Formula & Space group & Case & Functional & Average bond length from Ni to its 10 closest atoms [angstrom] & Average bond length from Co to its 10 closest atoms [angstrom] \\
\hline
monoclinic CoNiSi2 & P21/m & superlattice period 1 + 1 & r²SCAN & 2.486 & 2.456 \\